DFT results

Compound & Symmetry & System & Theory & Remark & Result \\
\hline
Y5Ru4Ni (110) surface & P4/mmm, no. 123 & t_film = 7.1 Å & HSE06 hybrid DFT & - & work function 3.73 eV \\
LaFeSi2 & Cmcm & (001) surface, 10.0 Å film & r2SCAN meta-GGA & doubtful: it includes the strain energy of another functional's geometry & γ_surf 1.36 J/m² \\
SrMo8C9 & R3m, no. 160 & distant pair & GGA-PBEsol & - & density of states within about 0.4 eV of the Fermi energy 0.474 states/eV per atom \\
Mg2HfO4 & C2/m & - & HSE06 hybrid DFT & - & lattice parameter a 10.99 Å; unit-cell parameter b 3.304 Å; cell length c 5.133 Å; crystal density 5.408 g/cm3; mean nearest-neighbour distance 1.978 Å; conventional-cell β 106.4 degrees \\
NbBr2I2 & Immm & Te substituting for I (site 1 of 2), 1 in 16 & optB88-vdW & - & cell spin magnetic moment 0.998 μ_B; largest on-site spin moment 0.385 μ_B \\
VCr8 & I4/mmm, no. 139 & - & MACE-MPA-0 (machine-learned potential) & - & elastic stiffness c44 92.86 GPa; Poisson's ratio (Voigt–Reuss–Hill average) 0.273; longitudinal acoustic velocity (polycrystalline average) 7.370 km/s; vt (polycrystal) 4.120 km/s; θD from the mean sound velocity 597.0 K \\
NaAg4Cl5 (100) surface & I4/mmm, no. 139 & t_film = 3.9 Å & HSE06 hybrid DFT & - & calculated VBM–CBM gap 3.47 eV \\
CaHOF & Pmn21, no. 31 & - & r2SCAN meta-GGA & - & formation energy from the elements -2.84 eV/atom \\
1T-PtTe2 & - & Sn_Te, 5.56% Sn-doped & GGA-PBEsol & - & density of states within about 0.4 eV of the Fermi energy 0.352 states/eV per atom \\
PdPt3Ge2 & Pmc21, no. 26 & - & SOGGA & - & density of states within about 0.4 eV of the Fermi energy 0.195 states/eV per atom \\
SnPtS2Te2 & Imm2, no. 44 & - & optPBE-vdW & - & formation energy from the elements -0.30 eV/atom \\
Ir3Pt & I4/mmm, no. 139 & Cu_Pt, on 1 of 8 sublattice sites & MS-B86bl & doubtful: it includes the strain energy of another functional's geometry & substitutional energy 0.22 eV \\